Simulation summary

| formula | symmetry | case | method | remark | result |
|---|---|---|---|---|---|
| Zn₂MgP₂ | - | film with its surfaces parallel to the (112̄0) planes, thickness ≈ 8 Å, indices referred to the ordered cell, Cd substituted for the outermost Zn | optB88-vdW | - | E_vac − E_VBM 4.45 eV |
| AgCo₄Ta | F4̄3m, #216 | Au_Ag, 1/4 substitution | PET-OMat-S (machine-learned potential) | - | energy of substitution -0.62 eV |
| ZnAg₈Au₂ | - | film with its surfaces parallel to the (001) planes, ~12 Å thick, indexed on the ordered crystal's axes | DFT-r2SCAN | - | work function Φ 4.28 eV |
| cinnabar (mercury sulfide) | P3₂21, #154 | Si_Hg, 1/12 substitution | HISS | - | theoretical occupied-unoccupied gap 0.959 eV |
| Pt8PdAl2 | C2/m | (001) surface, 17.8 Å film | DFT-PBEsol | - | density of electronic states g(E) within roughly 0.2 eV on either side of the Fermi level 0.828 states/eV per atom |
| Zr2PdAl | P4/mmm | - | DFT-r2SCAN | doubtful | average vF 3.352 10⁵ m/s |
| Mg3Ga | Pmmn | Sn substituting for Ga, 1 in 8 | DFT-PBEsol | - | energy of substitution -0.03 eV |
| RbCsBr₂F₂(100) surface | I4mm, #107 | slab thickness = 4.2 Å | DFT-r2SCAN | - | surface energy γ 0.22 J m⁻² |